When a free-standing (011) slab of monoclinic (P21/c) ZrO2 with 8 cation layers (in-plane lattice relaxed, with areas as cut, bare) is calculated with PBEsol on r²SCAN+rVV10 geometries (remark: not checked against measurements), the surface energy per unit area (mean of both faces) is 1.47 J/m2, the energy above the bulk monoclinic (P21/c) polymorph is 434.8 meV per cation and the absolute difference in E_vac between the top and bottom surfaces is 0.00 eV.